Simulation summary

HSE06-D3(BJ)//r2SCAN+rVV10 predicts that the etch step (*Si)SiCl3 + HCl(g) → *SiH + SiCl4(g) (HCl breaking the last Si-Si back bond; once the site has reacted with 2 HCl) on Si(111) with every top Si atom bearing a single Cl (1.15 nm² cell) (remark: not checked against measurements; includes the strain of a crowded layer) has an adsorption energy before reaction (negative if bound) of -0.17 eV and a net reaction energy including product desorption, relative to the separated reactants of -2.54 eV.
r2SCAN+rVV10 predicts that the reaction O-AlEt2* + H → O-AlEt(CH2CH2)* + H2 (hydrogen abstraction by a radical; following O-H* + AlEt3 → O-AlEt2* + C2H6; the grafted Al is bonded to one O and one OH of the surface) on hydroxylated α-cristobalite SiO2(101) (single silanols, 4.9 OH/nm²) (1.63 nm² cell) (remark: not checked against measurements; no other adsorption site was searched) has a reactant adsorption energy (negative if bound) of -0.03 eV.